Compound; Space group; Case; Theory; Remark; Result
C24H18N6; P-1, #2; pressurized to 1 GPa; HSE06+D3; -; calculated band gap 0.6 eV
HfLi2S2Se; C2/m, #12; -; PBEsol; -; "density 4.519 g/cm³; mean distance to the nearest neighbour 2.419 Å; lattice constant a 19.18 Å; lattice constant b 3.728 Å; lattice constant c 6.899 Å; β of the conventional cell 92.00 °"
LiK2Rb3As2; R-3m, #166; -; HSE06; -; electron effective mass 0.16 m_e
Fe5Si7; I4mm, #107; under biaxial strain of -3% in the (001) plane, other dimensions fixed; r2SCAN; doubtful; "energy relative to the unstrained cell 36.22 meV/atom; mean in-plane stress, positive in tension -16.26 GPa"
Sn3Fe3Mn2; Pmmm, #47; -; PBEsol+DMFT; -; "largest lasting moment of a d shell in the paramagnet 2.947 μB; largest instantaneous moment of a d shell 3.230 μB"
Ti4SrBa5O14; Amm2, #38; pressurized to 3 GPa; r2SCAN; -; "longest distance from Ba to its first shell of neighbours 2.844 Å; change in volume -2.128 %"
Pb8Cd2Se3STe6; Pm, #6; -; PBEsol; doubtful: the cells may differ in a second way, such as a distortion that only some of them made, so their differences needn't come from the stated change; volume 33 Å³/atom
AlWBa2O6; Fm-3m, #225; -; PET-MAD-S 1.6 (machine-learned potential); -; lowest optical phonon at the zone centre (negative if imaginary) 155.4 cm⁻¹
In8Cu2AuCo; I4/mmm, #139; -; HSE06; without LO-TO splitting; highest zone-center phonon 201 cm-1
Ni7Mo; P-6m2, #187; under biaxial strain of +1% in the (0001) plane, other dimensions fixed; HSE06; -; calculated band gap 0.0 eV
NiRh2Cs2S4; Cmme, #67; -; HSE06; -; longest distance from Cs to its first shell of neighbours 4.118 Å
BaBiN3; Pm-3m; -; RPA@r2SCAN; -; formation energy 0.8 eV/atom
CrV2B6; P6/mmm, #191; -; TM; -; magnetic moment 0.1 μB/atom
Mo2AlCo5; Amm2; -; HSE03; -; "density of states within about 0.2 eV of the Fermi level 0.444 states/eV per atom; spin polarisation near the Fermi level -3.01 %; largest spin moment on one atom 1.939 μB"
AlPd2Nb; P4/mmm, #123; -; r2SCAN; -; "elastic constant C13 163.7 GPa; elastic constant C33 253.3 GPa; elastic constant C44 114.5 GPa; Poisson's ratio (Hill average) 0.322; longitudinal speed of sound in a polycrystal 5.680 km/s; transverse speed of sound in a polycrystal 2.913 km/s"
Ti4MnSe8; R-3m; -; vdW-DF-cx; -; "density of states within about 0.4 eV of the Fermi level 0.539 states/eV per atom; spin polarisation near the Fermi level 2.22 %; largest spin moment on one atom 4.015 μB"